First-principles data

Crystal & System & Theory & Remark & Result \\
\hline
Si & substitutional gallium complexed with substitutional indium (Ga_Si–In_Si), charge -1, spin 1/2, about C3v symmetry, nucleus: Si with 4 Si at 2.35 to 2.36 Å, 7.94 Å from the atom with the most spin, mean of 3 alike & DD-PBE0 on HSE06 geometries & - & spin-up minus spin-down electron count in the atom's Voronoi cell 0.012 electrons \\
m-HfO2 & tungsten interstitial defect (W_i), charge +1, spin 1/2, about C1 symmetry, nucleus: Hf with 7 O at 2.07 to 2.31 Å and 1 W at 2.59 Å, 2.59 Å from the atom with the most spin & HSE06 hybrid DFT & - & spin-up minus spin-down electron count in the atom's Voronoi cell 0.010 electrons; d-projected spin magnetization within the atom's PAW sphere 0.003 electrons \\
4H-SiC & carbon-site nitrogen complexed with a hydrogen interstitial defect (N_C–H_i), 4H polytype, charge +1, spin 1/2, on the quasi-cubic site of C, about Cs symmetry, nucleus: Si with 4 C at 1.88 to 1.89 Å, 3.99 Å from the atom with the most spin & DD-PBE0 on HSE06 geometries & this charge is never the stable one & spin-up minus spin-down electron count in the atom's Voronoi cell 0.014 electrons \\
α-quartz SiO2 & silicon-site yttrium (Y_Si), charge 0, spin 1/2, about C1 symmetry, nucleus: Y with 6 O at 2.02 to 2.88 Å, part of the defect, 2.59 Å from the atom with the most spin & DD-PBE0 on HSE06 geometries & - & spin-up minus spin-down electron count in the atom's Voronoi cell -0.004 electrons \\